First-principles data

r2SCAN+rVV10 run on orthorhombic MgPbS2 in Pmmn, (010) slab, 17.1 Å thin film finished: E_vac − E_VBM = 4.74 eV
r2SCAN meta-GGA run on trigonal hafnium oxide in P-3m1, freestanding sheet, 3-layer stack finished: E_vac − E_VBM = 8.22 eV
HSEsol run on LiCrPBr in P3m1, (11-20) surface, 5.3 Å film finished: E_vac − E_VBM = 5.55 eV
rev-vdW-DF2 run on tetragonal tungsten trisulfide in P4/ncc, freestanding sheet, 1-layer finished: E_vac − E_VBM = 5.92 eV
DFT (PBE) run on trigonal ordered Si0.5Ge0.25Sn0.25 in P3m1, (11-20) slab, 4.1-Å-thick slab passivated with hydrogen finished: E_vac − E_VBM = 5.38 eV
HSEsol run on rhombohedral B2NP in R3m, (11-20) slab, 10.2 Å thin film (remark: doubtful: the step to a band edge, which was taken from another method's bands, may not hold here) finished: E_vac − E_VBM = 5.22 eV
DFT-LDA run on tetragonal YSc2InN4 in I4/mmm, (100) slab, 11.6 Å thin film finished: E_vac − E_VBM = 4.16 eV
r2SCAN+D3(BJ) run on SnSSe in P21/m, sheet, 2 layers finished: E_vac − E_VBM = 6.40 eV
HSEsol run on monoclinic indium monotelluride in C2/m, (010) slab, 6.7 Å thin film (remark: doubtful: the step to a band edge, which was taken from another method's bands, may not hold here) finished: E_vac − E_VBM = 5.31 eV
revPBE run on Ti2SiTe6 in C2/m, (010) surface, 7.3 Å film finished: E_vac − E_VBM = 4.95 eV
PBE+D3(BJ) run on rhombohedral ordered Ga0.5Al0.5Sb in R3m, (11-20) slab, 4.4 Å thin film finished: E_vac − E_VBM = 4.97 eV
LAK run on orthorhombic TlTaS3 in Pnma, (010) slab, 7.1 Å thin film finished: E_vac − E_VBM = 6.34 eV